Calculated properties

HSE06 predicts that a neutral missing Ti atom (v_Ti) in cubic Ti3Si [No. 223] (32-atom simulation cell, Si-rich chemical potentials) (remark: doubtful: it includes the strain energy of another functional's geometry) has a formation energy E_f of 0.6 eV.
PET-OMat-S (machine-learned potential) gives a neutral In interstitial in InGa3Al4N8 [P1] (32-atom cell, from the pure elements) a formation energy E_f of 8.6 eV.
PET-MAD-S 1.6 (machine-learned potential) predicts that a neutral Sb-on-Ga antisite (site 1 of 3) in In3Ga3As4Sb2 [Pmm2] (24-atom cell, from the pure elements) has a formation energy E_f of 2.1 eV.
LDA gives a neutral missing P atom (v_P) (site 3 of 6) in rhombohedral Al7P6As [No. 160] (56-atom simulation cell, with respect to the elemental phases) (remark: doubtful: it includes the strain energy of another functional's geometry) a formation energy E_f of 4.2 eV.
LDA predicts that neutral interstitial Mg (Mg_i) in triclinic MgPb2SnS4 [No. 2] (32-atom simulation cell, with respect to the elemental phases) (remark: doubtful: it includes the strain energy of another functional's geometry) has a formation energy E_f of 0.9 eV.
LDA predicts that neutral antisite Zr on the Ba sublattice (Zr_Ba) in cubic Ba2ZrRuO6 [No. 225] (30-atom simulation cell, with respect to the elemental phases) (remark: doubtful: it includes the strain energy of another functional's geometry) has a formation energy E_f of 1.4 eV.
LAK gives neutral interstitial F (F_i) in tetragonal Rb2PdF5 [No. 123] (32-atom simulation cell, with respect to the elemental phases) (remark: doubtful: it includes the strain energy of another functional's geometry) a formation energy E_f of -1.3 eV.
r2SCAN+SOC gives neutral antisite Ga on the Pt sublattice (Ga_Pt) in trigonal RhPt2Ga2 [No. 164] (45-atom simulation cell, with respect to the elemental phases) a formation energy E_f of 1.4 eV.
r2SCAN+rVV10+SOC gives a neutral Ga vacancy in BaGaGeH [P3m1] (36-atom cell, from the pure elements) (remark: doubtful: it includes the strain energy of another functional's geometry) a formation energy E_f of 3.2 eV.
PBEsol gives a neutral Bi vacancy in BaZn2Bi2 [I4/mmm] (25-atom cell, from the pure elements) a formation energy E_f of 1.2 eV.
PBEsol predicts that neutral interstitial Se (Se_i) in tetragonal La2AsSe [No. 123] (32-atom simulation cell, with respect to the elemental phases) has a formation energy E_f of 1.1 eV.
rMS-RPBEl gives a neutral Cd vacancy (next to 4 Te) in Mg3Cd3STe5 [P3m1] (48-atom cell, from the pure elements) (remark: doubtful: it includes the strain energy of another functional's geometry) a formation energy E_f of 2.4 eV.